First-principles data

1. orthorhombic Ir1 Mg2 Sc3 (Cmmm): r²SCAN color coordinate L* 79, a* -1, CIE 1976 b* coordinate 9, C* (CIELAB color) 9
2. tetragonal Au4 Pt1 Y5 (P4/mmm): r²SCAN color coordinate L* 68, a* 9, CIE 1976 b* coordinate 12, C* (CIELAB color) 15
3. monoclinic As2 Se6 Te1 (C2/m): r2SCAN+rVV10 color coordinate L* 74, a* -2, CIE 1976 b* coordinate -4, C* (CIELAB color) 5
4. trigonal As1 Bi2 P1 Zr4 (P-3m1): r²SCAN color coordinate L* 74, a* 2, CIE 1976 b* coordinate -3, C* (CIELAB color) 4
5. monoclinic Ni1 Te5 Y6 (C2/m): r2SCAN+rVV10 color coordinate L* 58, a* 1, CIE 1976 b* coordinate -7, C* (CIELAB color) 7
6. tetragonal Ni4 Ta1 Ti1 (P4/mmm): r²SCAN color coordinate L* 77, a* 0.00, CIE 1976 b* coordinate -9, C* (CIELAB color) 9
7. hexagonal Ge1 Ir3 Y2 (P63/mmc): r²SCAN color coordinate L* 76, a* -1, CIE 1976 b* coordinate -5, C* (CIELAB color) 5
8. cubic Cr1 O3 Pb1 (Pm-3m): r2SCAN+U color coordinate L* 46, a* 0.00, CIE 1976 b* coordinate -15, C* (CIELAB color) 15
9. orthorhombic In1 Nb6 Zn1 (Cmmm): r²SCAN color coordinate L* 82, a* -1, CIE 1976 b* coordinate 5, C* (CIELAB color) 5
10. tetragonal Hf1 La1 Zn2 (P4/mmm): r²SCAN color coordinate L* 78, a* 3, CIE 1976 b* coordinate -6, C* (CIELAB color) 7
11. tetragonal Au1 Ca1 Si2 Zn1 (I-4m2): r²SCAN color coordinate L* 72, a* 2, CIE 1976 b* coordinate -6, C* (CIELAB color) 6
12. orthorhombic Si2 Sr3 Zn3 (Cmcm): r²SCAN color coordinate L* 75, a* -1, CIE 1976 b* coordinate 6, C* (CIELAB color) 6
13. orthorhombic Ho1 Zn2 (Imma): r²SCAN color coordinate L* 78, a* 1, CIE 1976 b* coordinate 11, C* (CIELAB color) 11
14. orthorhombic Cu3 La3 Zn8 (Immm): r²SCAN color coordinate L* 83, a* 0.00, CIE 1976 b* coordinate 1, C* (CIELAB color) 1
15. SrRh6Sn3Si (P-6m2): r²SCAN color coordinate L* 78, a* 1, CIE 1976 b* coordinate 3, C* (CIELAB color) 3
16. orthorhombic Cu5 Ga1 Pt2 (Pbam): r²SCAN color coordinate L* 83, a* 2, CIE 1976 b* coordinate 5, C* (CIELAB color) 5
17. monoclinic Ge3 La1 Pd1 (P2/m): r²SCAN color coordinate L* 77, a* 0.00, CIE 1976 b* coordinate 2, C* (CIELAB color) 2
18. full-Heusler Ru2MnSn: r²SCAN color coordinate L* 76, a* 1, CIE 1976 b* coordinate 0.00, C* (CIELAB color) 1
19. monoclinic Pd1 Sb1 Se4 (C2/m): r2SCAN+rVV10 color coordinate L* 75, a* -4, CIE 1976 b* coordinate 2, C* (CIELAB color) 5
20. orthorhombic In1 Mg3 Rh1 (Cmcm): r²SCAN color coordinate L* 79, a* 5, CIE 1976 b* coordinate 1, C* (CIELAB color) 5
21. rhombohedral Ga1 Rh2 Sr1 (R-3m): r²SCAN color coordinate L* 82, a* -1, CIE 1976 b* coordinate 7, C* (CIELAB color) 7
22. orthorhombic Ir3 Mg2 Nb1 (Cmmm): r²SCAN color coordinate L* 76, a* 1, CIE 1976 b* coordinate -1, C* (CIELAB color) 2
23. tetragonal Au4 Ti1 Zr1 (P4/mmm): r²SCAN color coordinate L* 76, a* -3, CIE 1976 b* coordinate 6, C* (CIELAB color) 6
24. orthorhombic La1 Pd2 Zn5 (Immm): r²SCAN color coordinate L* 88, a* 0.00, CIE 1976 b* coordinate 7, C* (CIELAB color) 7